First-principles data

ωB97M-V//r²SCAN+rVV10 gives CF2 adsorbed on α-cristobalite SiO2(101) with 4.9 Si-H per nm² (coverage 0.61 per nm², reacted: CHF2 (with H from the surface, on Si)) (remark: not checked against measurements; other products may be lower) a reactive adsorption energy from the gas (negative if exothermic) of -2.54 eV.
vdW-DF2 predicts that the OH + bare WC(0001) (W-terminated) system (coverage 1.14 per nm², reacted: split into O (on W) and H (on W), 1 O-H bond opened) (remark: the same calculation in r2SCAN+rVV10 missed its lab check; other products may be lower) has a reactive adsorption energy from the gas (negative if exothermic) of -5.30 eV.
ωB97M-V//r²SCAN+rVV10 predicts that adsorbed Cl2 on a bare β-Si3N4 (0001) surface (coverage 0.67 per nm², reacted: split into 2 × Cl (on Si), 1 Cl-Cl bond opened) (remark: not checked against measurements; the surface is metastable, as it has a lower form; other products may be lower) has a reactive adsorption energy from the gas (negative if exothermic) of -3.48 eV.